- Co2CuAl2 (I4/mmm): LAK density of states within about 0.2 eV of the Fermi level 0.533 states/eV per atom, spin polarisation near the Fermi level -52.08 %, largest spin moment on one atom 1.647 μB
- In2Al2N3P (Pmm2): LDA density of states within about 0.2 eV of the Fermi level 0.077 states/eV per atom
- TiTaNbN3 (Imm2), +3.6% biaxial strain in (010), no Poisson relaxation: LDA density of states within about 0.2 eV of the Fermi level 0.409 states/eV per atom, energy relative to the unstrained cell 59.62 meV/atom, mean in-plane stress, positive in tension 23.36 GPa
- Co4InTl (P-6m2), under 2 GPa pressure: AM05 density of states within about 0.2 eV of the Fermi level 1.793 states/eV per atom, spin polarisation near the Fermi level -67.45 %, largest spin moment on one atom 1.338 μB